Simulation summary

O4 Sb1 Ta1 (Pnna), N$_{\mathrm{O}}$ (2-fold site), 3.12% N doping / DFT (r2SCAN) (remark: doubtful) / calculated largest energy gap near the Fermi level 1.932 eV [measured: undoped O4 Sb1 Ta1 (phase not stated): band gap 3.7 eV (powder)]
Ca1 Ge1 Pt1 (P$\bar{6}$2m) / DFT (PBEsol) / bulk modulus K 98 GPa
C2 Hf1 N3 Ti4 (R3m) / DFT (LDA) / density of states N(E) averaged over approximately E$_F$ ± 0.4 eV 0.339 states/eV per atom
Br1 Cs1 O4 (I4$_1$/amd), neutral V$_{\mathrm{Br}}$, 24-site supercell / hybrid DFT (HSE06) (remark: doubtful: the run may have ended in a false, metastable or unconverged electronic or spin state) / total magnetic moment per cell 3 μ_B / max. atomic spin moment m$_s$ 0.515 μ_B
Ag1 Cl3 Co1 (Cmc2$_1$), freestanding sheet, thickness 1 layer / rVV10 (remark: not the ground state) / magnetization M 0.60 μB per atom
K1 La2 O6 Ta1 (C2/m), Cl$_{\mathrm{O}}$ (site 1 of 4), 1 of 24 replaced / r2SCAN0 / calculated largest energy gap near the Fermi level 3.954 eV / calculated electronic gap between occupied and empty levels 2.110 eV / total magnetic moment per cell 1 μ_B / max. atomic spin moment m$_s$ 0.050 μ_B
I1 La1 Ni1 O6(11$\bar{2}$0) surface (P312), 7.8 Å thin film / DFT (PBEsol) / surface formation energy 0.81 J/m2
Nb2Cu3Al (P63/mmc), Hf substituting for Nb, 1 in 12 / BLYP (remark: doubtful: it includes the strain energy of another functional's geometry) / substitution energy E$_{sub}$ -0.37 eV
Nb3 Se2 (I4/mmm) / r2SCAN+D3(BJ) / volume 19.2 A^3/atom
Ru1 Ta2 W2 (I4/mmm), Mn$_{\mathrm{Ru}}$, 1 of 5 replaced / vdW-DF3-opt2 / density of states N(E) averaged over approximately E$_F$ ± 0.4 eV 0.672 states/eV per atom
Ir3 Y2 Zn1 (R$\bar{3}$m), Rh$_{\mathrm{Ir}}$, 1 of 12 replaced / optB88-vdW (remark: doubtful: it includes the strain energy of another functional's geometry) / substitution energy E$_{sub}$ 0.01 eV
SnGe5 (P63mc), neutral Li interstitial, 48-atom cell, Ge-rich / hybrid DFT (HSE06) (remark: doubtful: it includes the strain energy of another functional's geometry) / defect formation energy -0.02 eV
Ag1 Pd5 Si1 (P4/mmm) / TM / density of states N(E) averaged over approximately E$_F$ ± 0.4 eV 0.560 states/eV per atom
Al1 Cu1 Fe1(100) surface (P4/nmm), 4.4 Å thin film / r2SCAN+SOC / density of states N(E) averaged over approximately E$_F$ ± 0.2 eV 0.509 states/eV per atom / max. atomic spin moment m$_s$ 3.012 μ_B / magnitude of the largest atomic orbital magnetic moment 0.055 μ_B
Mg$_3$BN$_3$ (magnesium boronitride) (P4/mmm), Sn$_{\mathrm{B}}$, 1 of 4 replaced / TASK / total magnetic moment per cell 1 μ_B / max. atomic spin moment m$_s$ 0.125 μ_B
Co2 Mo1 Nb1 Si2 (Pmn2$_1$) / DFT (r2SCAN) / volume 12.8 A^3/atom